Simulation summary

* La2Pt4Zn3Ag (C222): r²SCAN ρ 11.43 g cm⁻³, mean nearest-neighbour (NN) spacing 2.688 Å, unit cell dimension a 5.718 Å, b-axis length 12.17 Å, c 5.691 Å, average bond length from Zn to its 8 closest atoms 2.729 Å
* SrRu2GeP (I4mm): PBEsol atomic volume 17.8 Å³ per atom
* GeSiS2Se2 (C2): PBEsol K0 22 GPa
* Pd7In (I4/mmm): PBEsol lowest ω_opt(Γ) (< 0 if imaginary) 99.98 cm^-1
* ZrInSe (P4/nmm): SCAN+rVV10 enthalpy of formation -0.94 eV/atom
* ditantalum hydride (Ta2H) (I41/amd): r²SCAN density of electronic states g(E) within roughly 0.4 eV on either side of the Fermi level 0.496 states/eV per atom
* ZnCo3Ge2 (P6/mmm): PBEsol magnetization M 0.17 μB per atom
* LaPtAlSi2 (I4mm): BLYP enthalpy of formation -0.75 eV/atom
* HgZn4STe4 (I-4): revTPSS (remark: doubtful: it includes the strain energy of another functional's geometry) enthalpy of formation -0.35 eV/atom
* GeSi3 (Pmma), +2% uniaxial strain along [100]: CAM-B3LYP computed lowest direct bandgap 3.580 eV
* CaCdAsH (P63mc), uniaxial strain ε = +1.5% along [11-20]: B1WC atomic volume 19.8 Å³ per atom
* HgPb2Sn3Te6 (C2/m): LDA (remark: doubtful: it includes the strain energy of another functional's geometry) enthalpy of formation -0.23 eV/atom
* rubidium hydrosulfide (RbHS) (P21/m), (010) biaxial strain, ε = +1.5%: PET-MAD-S 1.6 (machine-learned potential) atomic volume 26.8 Å³ per atom
* Mg2In2O5 (R3m), uniaxial strain ε = +1.5% along [0001]: HSE06 computed VBM–CBM gap 2.91 eV
* Fe2GaAl (I4/mmm): PBEsol+DMFT maximum long-time d-shell magnetic moment in the paramagnetic phase 0.631 μ_B, largest equal-time local magnetic moment of any d shell 1.766 μ_B, QP mass enhancement 1.792
* NiAu2Zn3 (P4/mmm): r²SCAN unit cell dimension a 3.007 Å, c 9.465 Å, ρ 12.59 g cm⁻³, mean nearest-neighbour (NN) spacing 2.611 Å
* CaAuH3 (R3m): r2SCAN+rVV10 enthalpy of formation -0.34 eV/atom
* Ca2SCl2 (P-3m1): LDA (remark: without LO-TO splitting) maximum zone-center phonon frequency (no LO-TO splitting) 295 cm^-1
* tristrontium silicate (Sr3SiO5) (I4/mcm): r²SCAN orientationally averaged electronic relative permittivity εr,∞ 3.262, n∞ (orientational average) 1.806, refractive index difference ne − no -0.002; vs observed: Sr3SiO5 (P4/ncc): refractive index 1.795 (at 589 nm, greatest principal value)
* Sn2SiSe6 (R-3), keeping the Sn2GeSe6 lattice: LDA lowest ω_opt(Γ) (< 0 if imaginary) 60.92 cm^-1
* Ag2CdSe4 (I41/a), under 6 GPa: HSEsol computed VBM–CBM gap 0.78 eV
* CsGaTe2 (C2): PET-OMAD-S (machine-learned potential) modulus of rigidity (Hill average) 3.17 GPa, Young's modulus E in the Hill approximation 8.37 GPa, νH 0.320, polycrystalline longitudinal sound velocity 1.680 km/s, polycrystalline shear wave velocity 0.865 km/s, elastic Debye temperature θD 81.20 K
* NbZnPt2 (P4/mmm): PBEsol density of electronic states g(E) within roughly 0.2 eV on either side of the Fermi level 0.783 states/eV per atom, mean Fermi velocity ⟨vF⟩ 3.300 10⁵ m/s, modulus of rigidity (Hill average) 57.45 GPa, Young's modulus E in the Hill approximation 158.9 GPa, elastic stiffness constant C11 281.2 GPa, elastic stiffness constant C12 219.1 GPa
* CaZrP2O8 (P-3m1): MS-PBEl enthalpy of formation -2.76 eV/atom